First-principles data

We ran r2SCAN meta-GGA on Mn2NbSi in Fm-3m, #225 and found that its on-site magnetic moment m_Mn is 3.16 Bohr magnetons, its on-site magnetic moment m_Nb is -0.81 Bohr magnetons and its on-site magnetic moment m_Si is -0.05 Bohr magnetons. We ran r2SCAN+U on Fr3UF7 in Cm and found that its on-site magnetic moment m_U is 1.67 Bohr magnetons. We ran r2SCAN meta-GGA on MnPd5Zn6 in Immm, #71 and found that its on-site magnetic moment m_Mn is 3.93 Bohr magnetons. When EuCrTeO6 in P-31c, #163 is calculated with r2SCAN meta-GGA, the on-site magnetic moment m_Eu is 6.15 Bohr magnetons and the on-site magnetic moment m_Cr is 2.25 Bohr magnetons.